First-principles data

Formula  Symmetry  Case  Method  Remark  Result
a free-standing (001) film of 6 cation layers cut from monoclinic (P21/c) HfO2  -  with 3 H2O taken up on each face per 26 Å² cell  PBEsol on r2SCAN+rVV10 geometries  the same calculation in r2SCAN+rVV10 missed its lab check  surface energy (mean of both faces, relative to the crystal and free H2O at 0 K) -0.59 J/m²; energy change from the bare film (per H2O taken up, negative if favorable) -1.256 eV
pristine ruthenium (0001) substrate  -  Si atom (bonded to N and 3 C; one of 2 alike) of intact adsorbed SiMe3(NHSiMe3), coverage = 0.99/nm2  PBEsol ΔSCF on r2SCAN+rVV10 geometries  not checked against measurements; at best metastable, as a reacted form is lower  core-level Si 2p3/2 binding-energy shift (relative to Si bonded to N and 3 C in gaseous SiMe3(NHSiMe3), after adding the adsorbate-free surface's work function) -0.30 eV
p(2×2) asymmetric-dimer reconstruction of clean Si(100)  -  C atom (bonded to H and 2 C; one of 2 alike) of intact adsorbed Pt(MeCp)Me3, coverage = 0.85/nm2  PBEsol ΔSCF on r2SCAN+rVV10 geometries  not checked against measurements; partly dissociated, with a bond stretched by over 18%; at best metastable, as a reacted form is lower; less sure, as electrons probably drifted into a level that the hole pulls down  core-level C 1s binding-energy shift (relative to C bonded to H, 2 C and Pt in gaseous Pt(MeCp)Me3, 1.42, 1.43 and 2.33 Å from its heavy neighbours) -1.15 eV
4H-silicon carbide  -  Niᵢ defect, 4H polytype, charge +1, spin 1/2, about Cs symmetry, nucleus: Si with 4 C at 1.85 to 1.89 Å, 3.79 Å from the atom with the most spin, mean of 2 alike  DD-PBE0 on HSE06 geometries  the isotropic part lacks core polarization  isotropic ²⁹Si hyperfine coupling a -8.30 MHz; axial ²⁹Si hyperfine coupling b (A∥ = a + 2b) -3.08 MHz
Σ5 (310)[001] STGB in fcc Ir  -  -  r2SCAN  this method missed its lab check  grain boundary energy 1.660 J/m²; excess volume per area 0.40 Å
the gas-phase dissociative electron attachment e⁻ + LaCl2(SMe) → LaCl(SMe)⁻ + Cl  -  -  r2SCAN-D4//ωB97X-D3(BJ)  not checked against measurements  thermochemical threshold energy at 0 K 4.28 eV
bare Rh(111)  -  Cl atom (bonded to Mo, and to Rh of the surface) of intact adsorbed MoO2Cl2, coverage 1.01 per nm²  RPBE ΔSCF on r2SCAN+rVV10 geometries  not checked against measurements; at best metastable, as a reacted form is lower  core-level Cl 2p3/2 binding-energy shift (relative to Cl bonded to Mo in gaseous MoO2Cl2, after adding the adsorbate-free surface's work function) -2.85 eV
gas-phase dissociation InMe2(dmae)⁻ (rearranged) → InMe(dmae) + CH3⁻  -  dmae: 2-dimethylaminoethoxo  ωB97M-V//ωB97X-D3(BJ)  not checked against measurements; the ion is at best metastable; a dipole-bound anion wouldn't show in this basis  dissociation energy at 0 K 2.61 eV
the reaction PtCl2(CO)2* + Si* → PtCl(CO)2* + SiCl* on Si-terminated PtSi(011) (axes b < a < c)  -  -  RPBE//rev-vdW-DF2  a pose with a barely broken bond is lower; the saddle has no imaginary mode on a rigid slab  activation barrier from the separately adsorbed reactants 0.32 eV
interstitial C atom at the Ti(0001)/CoSi₂(111) coincidence interface with Si termination on the CoSi₂ side  -  one impurity atom per 0.86 nm², near-coincidence match of 7:12 surface cells, in-plane rotation 10.9°, misfit accommodated by straining the titanium -2.2% and -2.2%  RPBE  the same calculation in r2SCAN missed its lab check; an idealized interface, with no sites tried inside the Ti; the partner has distorted; the fracture surfaces are metastable; the interface was relaxed in a higher electronic state; the conductor would break within itself first  Rice-Wang change in the work of separation per solute atom (negative if embrittling) (solute on the Ti fracture surface) 0.34 eV
gaseous Ru(PF3)2  -  name: bis(trifluorophosphine)ruthenium  ωB97X-D3(BJ)  a ground state's spin is unsure  Hirshfeld charge on the Ru atom 0.17 e; Hirshfeld charge on each trifluorophosphine ligand -0.08 e; Hirshfeld spin population on the Ru atom 1.71; Hirshfeld spin population on each trifluorophosphine ligand 0.14
gas-phase reaction HfF4(PH3) → HfF4 + PH3  -  -  a collision-limit estimate on ωB97M(2)//PBE0-D3(BJ)  not checked against measurements  log10 of an upper bound on the high-pressure rate constant in s⁻¹ (200 °C) 11.8; log10 of an upper bound on the high-pressure rate constant in s⁻¹ (300 °C) 12.6
alpha-quartz silicon dioxide  P3₂21  C_O-B_Si complex, charge +1, C1 symmetry, local vibrational mode: the 3rd highest of 4  PBEsol at r2SCAN's lattice  its lab check passed, but had no case like this  harmonic wavenumber 1292 cm-1
the gas-phase reaction AlCl2(NiPr2) → AlCl2 + NiPr2  -  -  r2SCAN-D4//PBE0-D3(BJ)  not checked against measurements  bond dissociation enthalpy at 298 K 350.5 kJ/mol
a-InGaZnO₄ (cooling rate 270 K/ps)  -  In atom (bonded to 6 O; 3.93 Å from the defect) at an O vacancy holding one H (charge +1; as H on metal; the missing O was bonded to 1 In and 2 Zn; nearest metals Zn at 1.8 Å, In at 2.2 Å, Zn at 2.3 Å, In at 2.8 Å and Ga at 3.1 Å)  LAK on r2SCAN geometries  such values missed their lab check, which had only other elements; a learned potential made the glass; includes a lasting rearrangement of the glass  quadrupole coupling C_Q of ¹¹⁵In -211 MHz
(CH₃)₂NNH₂* fragmentation step giving N(CH₃)₂* + NH₂* on a TiN(100) slab with an N/Ti mixed termination  -  -  rev-vdW-DF2  -  N-N distance in the transition state (breaking bond) 1.82 Å; magnitude of the transition state's imaginary frequency (rigid slab) 532 cm-1; net Bader charge on the adsorbate in the transition state -0.25 e; zero-point correction to the forward barrier -0.10 eV